{"formula": "LiH3N3C3O3Cl", "sg": "No. 160", "case": "V_O^0, 28-atom cell", "xc": "HSE06", "calculated largest gap near EF [eV]": 4.916, "calculated ε(lowest unoccupied) − ε(highest occupied) [eV]": 4.916}
{"formula": "RuNbO4", "sg": "No. 113", "case": "(1 0 0)-oriented surface, 7.2 Å film", "xc": "r²SCAN+D3(BJ)", "E_vac − EF [eV]": 6.26}
{"formula": "Ag3Cu7", "sg": "P4mm", "case": "(110) surface, 7.7 Å film", "xc": "HSE06", "remark": "doubtful: it includes the strain energy of another functional's geometry", "surface formation energy [J/m2]": 1.12}
{"formula": "Sc3Mn2PdGe3", "sg": "No. 38", "xc": "r²SCAN", "remark": "not the ground state", "magnetic moment [μB/atom]": 0.85}
{"formula": "IrCu", "case": "(100) thin film, about 11 Å thick ({111} on the underlying cubic axes), with Al for the outermost Cu", "xc": "HISS", "calculated energy band gap [eV]": 0.00}
{"formula": "Zr6RhSb2", "sg": "P31m", "case": "neutral Rh interstitial, 27-atom cell, from the pure elements", "xc": "TM", "remark": "doubtful: it includes the strain energy of another functional's geometry", "ΔEf [eV]": 1.47}
{"formula": "FePdAl2", "sg": "No. 123", "case": "(1 1 0)-oriented surface, 6.2 Å film", "xc": "r²SCAN", "remark": "doubtful: it includes the strain energy of another functional's geometry", "surface formation energy [J/m2]": 1.75}
{"formula": "thortveitite-type indium disilicate", "case": "Ga_Si, 1 in 8", "xc": "r²SCAN+rVV10", "total magnetization of the cell [μB]": 1, "maximum local spin moment [μB]": 0.374}